Calculated properties

| Crystal | Space group | Case | Functional | Remark | Result |
|---|---|---|---|---|---|
| amorphous HfO2 with 6.7 OH per nm² | - | O atom (bonded to S, and to Hf of the surface) of intact adsorbed SO2, coverage 0.84 per nm² | r²SCAN ΔSCF on r²SCAN+rVV10 geometries | not checked against measurements; one small patch, and a learned potential made the glass | O 1s core-electron binding energy shift (ΔCEBE) relative to O bound to S in an isolated SO2 molecule -4.22 eV; ΔBE_initial(O 1s) vs. O bonded to S in SO2(g) -2.30 eV; O 1s core-level shift minus its initial-state part, relative to O bonded to S in gas-phase SO2 -1.92 eV |
| fluorinated (0001)-oriented alpha-phase Al2O3, fluorine areal density 15.3×10¹⁴ cm⁻² | - | reaction Al* + 3 F* + 2 CH3COOH(g) → Al vacancy + AlF(CH3COO)2(g) + 2 HF(g) at a top Al atom (originally bonded to 3 O and 3 F), surface area of 1.37 nm² per cell | rev-vdW-DF2//r²SCAN+rVV10 | r2SCAN+rVV10 missed its lab check on which materials etch | net reaction energy per atom removed 3.71 eV |
| F_i near the a-HfO2/a-In3GaZn2O8 interface | - | d = 0.6 Å from interface 2 into a-HfO2, bonding: 1 Hf (q = +1), 2 Hf (q = -1) | DFT-r2SCAN | one site in one model; a metastable level in HSE06; includes a wider rearrangement of the stack; involves a charge at which the stack's own anions bond to each other; not converged with the cell's size; the same calculation in HSE06 missed its lab check | thermodynamic charge-state transition energy (+1/0) measured from the valence band top of amorphous In3GaZn2O8 0.39 eV |
| IrO2 (iridium(IV) oxide) | P4_2/mnm | Y diffusion by exchange with a vacancy, substitutional on the Ir site, paired with an Ir vacancy, chemical potentials limited by the elemental phases or spontaneous vacancy formation, competing compounds neglected | optB86b-vdW on r²SCAN geometries | the same calculation in r2SCAN missed its lab check; a structure wasn't relaxed in its final electronic state; diffusion in real samples may be far faster | activation energy for diffusion including vacancy formation in the iridium-rich limit 7.21 eV; activation energy for diffusion including vacancy formation in the oxygen-rich limit 4.37 eV |
| HfC (hafnium(IV) carbide) | Fm-3m | interstitial Pt diffusion | DFT-r2SCAN | not checked against measurements | activation energy for migration in three dimensions 2.54 eV; solution energy at the highest saddle point, relative to bulk Pt 9.58 eV; ΔE (true interstitial − most stable form, on a host atom's site) 2.04 eV; interstitial migration energy Em along a path that never takes a substitutional site 0.50 eV |
| orthorhombic (Pca2_1) Hf0.5Zr0.5O2(001) ferroelectric capacitor with Ta-terminated TaN(111) electrodes at zero bias | - | abrupt monodomain MFM stack, ordered alloy of 10 cation layers, rs-TaN strained to the ferroelectric's lattice, P with respect to cubic fluorite | TASK on r²SCAN+rVV10 geometries | not checked against measurements; an electrode reconstructed | internal electric field along the film normal (positive along the polarization) 3.9 MV/cm |
| HfZrO4 (hafnium zirconate) | Pc | La-Ta pair (La_Zr–Ta_Hf), polar orthorhombic phase, Hf and Zr in alternate (001) planes, charge -1, spin 1/2, about C1 symmetry, nucleus: Ta with 7 O at 1.93 to 2.30 Å, part of the defect and with the most spin | PBEsol on HSE06 geometries | - | spin density integrated over the atom's Voronoi cell 0.538 electrons |
| m-zirconium oxide | - | vanadium-for-Zr substitution, charge 0, spin 1/2, about C1 symmetry, nucleus: Zr with 7 O at 2.04 to 2.29 Å, 3.15 Å from the atom with the most spin | DD-PBE0 on HSE06 geometries | hardly checked against measurements for such a metal; the isotropic part lacks core polarization | anisotropic component (A∥ − A_iso)/2 of the ⁹¹Zr hyperfine tensor -1.09 MHz |
| 8-formula-unit perovskite BaTiO3 cell containing 1 Mg in place of Ti and 1 vacant O site | - | stress-free monoclinic Cm phase, most stable ordering found, pseudocubic frame with a ≤ b ≤ c | r²SCAN+rVV10 | not checked against measurements; the cell is polar, so this may be a frozen ferroelectric's response; includes local shifts around the defects | ionic polarization calculated from formal charges 13.7 μC/cm² |
| aqueous [Pb(C6H4O2)2]²⁻ | - | seesaw, singlet, ligand bound by 4 phenolic O; ligand, in any protonation state: catecholate | ωB97M-V/SMD//B3LYP-D4 with 12 explicit outer waters | - | summed IAO partial charge of the outer waters -0.69 e |
| the aqueous conversion of [NbOBr(OH)2(H2O)2] (distorted octahedral, singlet) to [NbOBr(OH)2(H2O)] (trigonal bipyramidal, singlet) | - | balanced by liquid water | PBE0-D3(BJ)/SMD//B3LYP-D4 with no outer waters | not checked against measurements | standard-state Gibbs free energy change (25 °C) 8.9 kJ mol⁻¹ |
| gaseous ReI3 | - | name: rhenium triiodide | binary-encounter-Bethe (BEB) theory on G0W0 levels//ωB97X-D3(BJ) | not checked against measurements | total electron ionization (EI) cross-section maximum 22.6 Å²; energy of the electron-impact ionisation cross-section maximum 54 eV |
| OOH adsorbed on Ru(0001) precovered with 9.8 CO per nm² | - | 1.02 nm² cell | rev-vdW-DF2 | an adsorbed state may be short-lived | minimum adsorbate–surface O–Ru distance 2.12 angstrom; O-O bond length of the adsorbed species 1.47 angstrom; oxygen–hydrogen bond length in the adsorbate 0.99 angstrom |
| diffusion of the pair of substitutional Cl and a vacancy on Si sites along the (114)[1-10] symmetric tilt grain boundary in C11b WSi2 | - | - | DFT-PBEsol | not checked against measurements | ΔEm ([1-10]) 2.03 eV; ΔEm ([22-1]) 3.86 eV; migration barrier along the easiest direction, referenced to bulk 0.66 eV; migration barrier in the easiest direction minus the bulk's, plus the segregation energy -2.20 eV |
| Co_3/InP(110) (clean surface) | - | lowest energy found, reactions with the surface allowed | rev-vdW-DF2 | the same calculation in r2SCAN+rVV10 missed its lab check; may include a change of the surface itself; an atom lies within the surface; it reacts with the surface, and a lower structure may well be missing | per-atom energy with the bulk metal as zero 0.65 eV |
| diamond cubic Si | Fd-3m | In on Si's site next to interstitial Co, charge 0, spin 1, about C3v symmetry, nucleus: Co with 9 Si at 2.46 to 2.80 Å and 1 In at 2.57 Å, part of the defect and with the most spin | PBEsol on HSE06 geometries | transition-metal guests' couplings missed their lab check; the orbital term is left out, and may be large | isotropic hyperfine coupling constant of ⁵⁹Co -95.4 MHz; b(⁵⁹Co) (defined by A∥ = a + 2b) 15.9 MHz |